Computed values

compound	symmetry	system	functional	closest titanium–oxygen distance, charge state +1 [angstrom]	Ti dopant offset from the lattice site at q = +1 [angstrom]	closest titanium–oxygen distance, charge state 0 [angstrom]	Ti dopant offset from the lattice site at q = 0 [angstrom]	closest titanium–oxygen distance, charge state -1 [angstrom]	Ti dopant offset from the lattice site at q = -1 [angstrom]
rhombohedral LaAlO3	R-3c	Ti on La's site	DD-RSH-CAM	1.82	0.94	2.02	0.86	2.15	0.74